| crystal | case | functional | remark | result |
|---|---|---|---|---|
| the gas-phase reaction PtCl3 → PtCl2 + Cl | - | ωB97M(2)//PBE0-D3(BJ) | not checked against measurements; spin-orbit coupling is treated only roughly | bond dissociation enthalpy, ΔH_298 182.7 kJ mol⁻¹ |
| the gas-phase reaction ZnMe(OSiH3) → ZnMe + OSiH3 | - | ωB97M-V//PBE0-D3(BJ) | not checked against measurements | bond dissociation enthalpy, ΔH_298 451.0 kJ mol⁻¹; reaction free energy at 298 K and 1 bar 410 kJ mol⁻¹; reaction free energy at 500 K and 1 bar 380 kJ mol⁻¹; reaction free energy at 700 K and 1 bar 349 kJ mol⁻¹ |
| gas-phase reaction SnF3(OH) → SnF2(OH) + F | - | ωB97M(2)//PBE0-D3(BJ) | - | bond dissociation enthalpy, ΔH_298 454.7 kJ mol⁻¹ |
| gas-phase reaction AlH3(PH3) → AlH3 + PH3 | - | r2SCAN-D4//PBE0-D3(BJ) | this method missed its lab check | bond dissociation enthalpy, ΔH_298 67.0 kJ mol⁻¹ |
| gas-phase reaction InMe2(CF3) → InMe2 + CF3 | - | ωB97M(2)//PBE0-D3(BJ) | not checked against measurements | bond dissociation enthalpy, ΔH_298 276.0 kJ mol⁻¹ |
| gas-phase reaction Hf(MeCp)(NH2)3 → Hf(MeCp)(NH2)2 + NH2 | - | r2SCAN-D4//PBE0-D3(BJ) | not checked against measurements | bond dissociation enthalpy, ΔH_298 406.1 kJ mol⁻¹ |
| gas-phase reaction Ge(OiPr)2 → Ge(OiPr) + OiPr | - | CCSD(T)//PBE0-D3(BJ) | not checked against measurements | bond dissociation enthalpy, ΔH_298 398.2 kJ mol⁻¹ |
| gas-phase reaction Cr(CO)5(N2) → Cr(CO)5 + N2 | - | PBE0-D3(BJ) | this method missed its lab check | bond dissociation enthalpy, ΔH_298 93.9 kJ mol⁻¹; molar reaction entropy Δ_rS_m at 298 K and 1 bar 149 J/(mol K) |
| the gas-phase reaction Zn(acac)2(OMe2) → Zn(acac)2 + Me2O | acac: acetylacetonato | ωB97M(2)//PBE0-D3(BJ) | not checked against measurements; a ligand is only loosely held | bond dissociation enthalpy, ΔH_298 24.5 kJ mol⁻¹ |
| gas-phase reaction ZrF(NMe2)3 → Zr(NMe2)3 + F | - | CCSD(T)//PBE0-D3(BJ) | not checked against measurements | bond dissociation enthalpy, ΔH_298 655.6 kJ mol⁻¹ |
| gas-phase reaction MgCp(vinyl) → MgCp + vinyl | - | r2SCAN-D4//PBE0-D3(BJ) | not checked against measurements | bond dissociation enthalpy, ΔH_298 274.2 kJ mol⁻¹ |
| gas-phase reaction HfCl3(NiPr2) → HfCl3 + NiPr2 | - | PBE0-D3(BJ) | not checked against measurements | bond dissociation enthalpy, ΔH_298 395.4 kJ mol⁻¹; molar reaction entropy Δ_rS_m at 298 K and 1 bar 197 J/(mol K) |